DFT results

the S_O defect near the amorphous HfO$_{2}$/1L WS$_{2}$ interface (layer: amorphous HfO$_{2}$, distance from interface 1: 6.0 Å, bonded atoms: 3 Hf) was studied in r2SCAN+rVV10 (remark: one site in one model; the same calculation in HSE06 missed its lab check), where its +2/0 transition energy above the valence-band top of single-layer WS$_{2}$ equals 0.28 eV.